We ran r²SCAN on the recoil ejection of HCl from the surface of reconstructed OH-terminated amorphous SiO2 surface with 0.7 HCl/nm² added (HCl kicked as a whole along the outward surface normal, no covalent bonds to the surface, Cl 0.22 Å below the highest atom, 1.45 nm² cell, 0 K) (remark: a learned potential made the glass) and found that its initial Cl-H bond length within the group is 1.32 Å, its H-O distance at its nearest contact with the surface (before the kick) is 1.73 Å, its total QTAIM charge of the group prior to recoil is -0.02 e and its q_Bader of the kicked Cl (before the kick) is -0.47 e.